{"compound": "Sr3VBr8", "space_group": "C222", "method": "r2SCAN+U+rVV10", "site moments (V) [μB]": 2.60}
{"compound": "hexagonal Ni2HfSb", "space_group": "P63/mmc", "method": "r²SCAN", "quadrupole coupling size (Hf) [MHz]": 418, "highest NQR line (Hf) [MHz]": 89.5, "field gradient Vzz (Sb) [×10²¹ V/m²]": 2.63, "field gradient's asymmetry (Sb)": 0.00, "quadrupole coupling size (Sb) [MHz]": 34.5, "highest NQR line (Sb) [MHz]": 10.4}